{"compound": "gas-phase reaction Y(SMe)3 → Y(SMe)2 + SMe", "method": "PBE0-D3(BJ)", "Y-S distance to the leaving ligand in the reactant [Å]": 2.531, "total Wiberg-Mayer bond order to the leaving ligand": 0.99, "relaxed force constant of the bond that breaks [N/m]": 163, "Bader charge on the leaving ligand in the reactant [e]": -0.66, "electronic dissociation energy to unrelaxed fragments [kJ/mol]": 384}